Simulation summary

| Formula | Space group | System | Theory | Remark | Result |
|---|---|---|---|---|---|
| In(101)/BiOI monolayer contact | - | - | r²SCAN+rVV10 with HSE06 band edges | this method failed a lab check: a barrier's change between two contacts, against spectra | Schottky barrier Φn -0.51 eV |
| monoclinic strontium calcium hafnium oxide SrCa3Hf4O12 | Pm | Nb_Hf center, 2c position, (x, y, z) = (0.49, 0.25, 0.96), growth chemical potentials minimizing the defect's E_form | r²SCAN with HSE06 band edges | further charges may be stable | defect formation energy E^f for a mid-gap Fermi level -0.84 eV |
| a-O-Ge (33.3 at.% Ge, balance O) | - | C_i center | HSE06 | this method missed its lab check; a learned potential made the glass; only 3 of 6 sites gave a value | standard deviation over sites of the vertical charge transition level above the VBM, charge -1 to 0 0.68 eV; standard deviation over sites of the vertical charge transition level above the VBM, charge -2 to -1 0.53 eV |
| tetragonal Mn-Ni-Ir compound Mn2Ni9Ir | P4/mmm | - | r²SCAN+SOC | - | orbital moment per Mn atom (M ∥ c) 0.014 Bohr magnetons; orbital moment per Ir atom (M ∥ c) 0.178 Bohr magnetons; orbital moment per Mn atom (M ∥ a) 0.015 Bohr magnetons; orbital moment per Ir atom (M ∥ a) 0.201 Bohr magnetons |
| rhombohedral barium silver fluoride BaAg6F12 | R-3m | - | r²SCAN shifted to the HSE06 gap | - | index of refraction at 589 nm 1.08 |
| hexagonal lanthanum nickel gallium sulfide La3NiGaS7 | P6_3 | - | r2SCAN | - | mean-field transition temperature TMF 117 K; Weiss constant θ -116 K |
| Ti4Mn3Al | P4/mmm | - | r²SCAN+SOC | - | MAE/V -0.063 MJ/m³; magnetic anisotropy energy (MAE) -0.015 meV per magnetic atom |
| tetragonal calcium chromium oxide Ca3Cr2O7 | I4/mmm | - | r²SCAN+SOC | - | orbital moment per Cr atom (M ∥ c) -0.032 Bohr magnetons; orbital magnetic moment of chromium with spins along [110] -0.026 Bohr magnetons |
| orthorhombic Rh-Cu-Au-In compound RhCuAuIn | Pmmm | 197Au Mössbauer spectroscopy | r2SCAN | - | quadrupole splitting (QS) at the Au site 2.45 mm/s; Vzz(Au) 22.5 ×10²¹ V/m²; (Vxx − Vyy)/Vzz at the Au site 0.41 |
| Mg3Fe3O8 | R-3m | - | HSE06 | - | highest Fe on-site moment magnitude within atom-centered spheres 3.95 Bohr magnetons; highest O on-site moment magnitude within atom-centered spheres 0.22 Bohr magnetons |
| ThIrBC | P4/nmm | - | r2SCAN | - | Vzz(C) -1.17 ×10²¹ V/m² |
| hexagonal cesium terbium sulfide CsTbS2 | P6_3/mmc | CB electrons | r²SCAN+SOC | - | Seebeck coefficient at 300 K and a carrier concentration of 1e+21 cm⁻³ -37 μV K⁻¹ |